Computed values

Compound & Space group & Theory & Theoretical density [g/cm3] & Energy above the convex hull of competing phases [meV per atom] \\
\hline
GdSeI & Pmmn & r2SCAN+D3 & 5.56 & 9 \\